Simulation summary

[r²SCAN] Bi2CuZr6 (P-62m): phonon energy below which half of the resistivity at 77 K lies = 12 meV
[r²SCAN] Er2Mg2Ru (I4/mmm): phonon energy below which half of the resistivity at 77 K lies = 14 meV
[PBEsol + spin-orbit coupling] epsilon-H2Hf: phonon energy below which half of the resistivity at 77 K lies = 11 meV
[PBEsol + spin-orbit coupling] TaRu3 (I4/mmm): phonon energy below which half of the resistivity at 77 K lies = 16 meV
[PBEsol + spin-orbit coupling] monoclinic Pt3Si: phonon energy below which half of the resistivity at 77 K lies = 11 meV
[r²SCAN] ScSnZn (P63/mmc): phonon energy below which half of the resistivity at 77 K lies = 12 meV
[PBEsol + spin-orbit coupling] InSb-IV (Cmcm): phonon energy below which half of the resistivity at 77 K lies = 6.9 meV
[PBEsol + spin-orbit coupling] PSnSr (P4/nmm): phonon energy below which half of the resistivity at 77 K lies = 8.7 meV
[r²SCAN] Sb4Ta5 (I4/m): phonon energy below which half of the resistivity at 77 K lies = 11 meV
[PBEsol + spin-orbit coupling] CsCl-type LuHg (Pm-3m): phonon energy below which half of the resistivity at 77 K lies = 6.3 meV
[r²SCAN] rock-salt YSe (Fm-3m): phonon energy below which half of the resistivity at 77 K lies = 8.2 meV
[r²SCAN] BCNiY (P4/nmm): phonon energy below which half of the resistivity at 77 K lies = 19 meV
[r²SCAN] DyZn2 (Imma): phonon energy below which half of the resistivity at 77 K lies = 10 meV
[r²SCAN] Ge3Sc5 (P63/mcm): phonon energy below which half of the resistivity at 77 K lies = 16 meV
[r²SCAN] AlHoPt (Pnma): phonon energy below which half of the resistivity at 77 K lies = 9.8 meV
[r²SCAN] Ga2NiPr (Cmmm): phonon energy below which half of the resistivity at 77 K lies = 10 meV
[r²SCAN] CaGeNi (P4/nmm): phonon energy below which half of the resistivity at 77 K lies = 10 meV
[GGA-PBEsol] La2Ni3Si2 (P21/c): phonon energy below which half of the resistivity at 77 K lies = 10 meV
[PBEsol + spin-orbit coupling] Nb5Sb4 (I4/m): phonon energy below which half of the resistivity at 77 K lies = 14 meV
[r²SCAN] ordered W0.75Mo0.25 (Fm-3m): phonon energy below which half of the resistivity at 77 K lies = 20 meV
[r²SCAN] AuNi2Sn4 (R-3m): phonon energy below which half of the resistivity at 77 K lies = 11 meV
[r²SCAN] Pd3RhSc4 (P4/mmm): phonon energy below which half of the resistivity at 77 K lies = 9.1 meV
[r²SCAN] AsLa8S4Se3 (R-3m): phonon energy below which half of the resistivity at 77 K lies = 12 meV
[PBEsol + spin-orbit coupling] NiPtSi2 (P21/m): phonon energy below which half of the resistivity at 77 K lies = 14 meV
[r²SCAN] AgSb2Y (P4/nmm): phonon energy below which half of the resistivity at 77 K lies = 14 meV
[r²SCAN] Mg2N2Zr (P-3m1): phonon energy below which half of the resistivity at 77 K lies = 20 meV
[PBEsol + spin-orbit coupling] Hf2Se (P63/mmc): phonon energy below which half of the resistivity at 77 K lies = 11 meV
[r²SCAN] NZr2 (P42/mnm): phonon energy below which half of the resistivity at 77 K lies = 21 meV
[r²SCAN] BaPdSi (P213): phonon energy below which half of the resistivity at 77 K lies = 10 meV
[r²SCAN] La10O3Sn4 (I4/mmm): phonon energy below which half of the resistivity at 77 K lies = 9.2 meV
[r²SCAN] Pd3Si (Pnma): phonon energy below which half of the resistivity at 77 K lies = 11 meV
[r²SCAN] ScOsGe (P-62m): phonon energy below which half of the resistivity at 77 K lies = 13 meV